Simulation summary

[HSE06 hybrid DFT] antifluorite K2O(110) slab (Fm-3m, No. 225), 4.5 Å film: theoretical band gap = 1.7 eV
[WC] Al(311) slab, 6.1 Å film: theoretical band gap = 0.0 eV [expt.: bulk Al (Fm-3m): band gap = 0 eV (a metal, no gap)]
[r2SCAN meta-GGA] vacancy-ordered double perovskite Rb2WCl6 (Fm-3m), neutral W interstitial, 36-atom cell (remark: doubtful: the average over energy may be far from the value at the Fermi level itself, and can even change the other way): DOS within ~0.4 eV of EF = 0.704 states/eV per atom
[GGA-PBEsol] Tl2ZnGeSe4 (I-42m), (100) surface, 7.9 Å film: E_vac − E_CBM = 4.9 eV
[PBE+D3(BJ)] NbWMoS6 (Cm, No. 8), 2D form, 2 layers: ⟨dNN⟩ = 2.412 Å, vertical height h between the lowest and highest atoms = 9.066 Å, mean interlayer distance = 5.900 Å
[DFT-LDA] Ge2Sb2Se5(010) slab (Cm, No. 8), 11.2 Å film: ⟨dNN⟩ = 2.581 Å, slab thickness d between the centres of the outermost atoms = 8.694 Å, min. internuclear distance = 2.517 Å
[HSE06@PBE] Na2LiN3C3O3 (Cm, No. 8), phosphorus dopant on a nitrogen site (site 1 of 2), 1 in 9: theoretical width of the largest electronic gap close to EF = 4.766 eV, theoretical HOMO-LUMO energy gap ΔEHL = 4.766 eV
[GGA-PBE] ordered Zr0.75Ti0.25N (Pm-3m, No. 221), neutral zirconium antisite on the titanium site, 32-atom cell: DOS within ~0.4 eV of EF = 0.364 states/eV per atom
[GGA-PBE] ZnSiO3 (C2/m, No. 12) (remark: doubtful): orientationally averaged effective hole mass (harmonic average) = 1.139 m_0
[rev-vdW-DF2] TiSnS4 (P2/m, No. 10), tantalum dopant on a titanium site, 1 in 4 (remark: doubtful: the average over energy may be far from the value at the Fermi level itself, and can even change the other way): DOS within ~0.4 eV of EF = 0.213 states/eV per atom
[mBJ] InGaAl2Se6 (P1, No. 1), titanium dopant on an aluminum site (site 1 of 2), 25% Ti: total spin magnetic moment of the cell = 1 μ_B, largest local spin magnetic moment μ_spin = 0.811 μ_B
[HSE06 hybrid DFT] Li3LaBi2, (10-10) film, about 12 Å thick (remark: doubtful: the step to a band edge, which was taken from another method's bands, may not hold here): E_vac − E_CBM = 3.6 eV
[GGA-PBE] Sr2TiPbO6 (P4mm, No. 99) (remark: doubtful): orientationally averaged effective hole mass (harmonic average) = 1.399 m_0
[DFT-LDA] Pb2SnSe2Te(110) slab (I4/mmm, No. 139), 12.2 Å film: E_surf = 0.3 J m-2
[MACE-MPA-0 (machine-learned potential)] NbTa2O6 (P-3m1, No. 164) (remark: doubtful: it relaxed to a cell whose proportions differ from the given one's by over 8%): enthalpy of formation = -2.5 eV atom⁻¹
[WC] cubic ZrC (remark: doubtful: it includes the strain energy of another functional's geometry): enthalpy of formation = -1.0 eV atom⁻¹ [expt.: formation enthalpy = -196.65 kJ/mol, or -1.0191 eV/atom (298 K)]